Computed values

r²SCAN+SOC gives a (100) slab of YTi2Al4 (space group I4/mmm, #139) (10.3 Å thick film) an E_surf of 1.81 J/m2.